rev-vdW-DF2 predicts that AlHI2* on Al/Co-terminated CoAl(110) (remark: an adsorbate has partly split; some starts fell apart, so it may be short-lived) has a minimum bond length from adsorbed-species aluminum to surface cobalt of 2.37 Å, a shortest bond from adsorbate Al to surface Al of 2.83 Å, a minimum bond length from adsorbed-species iodine to surface cobalt of 2.57 Å, a minimum bond length from adsorbed-species iodine to surface aluminum of 3.08 Å, an adsorbate Al–H bond length of 1.59 Å and an adsorbate Al–I bond length of 3.10 Å.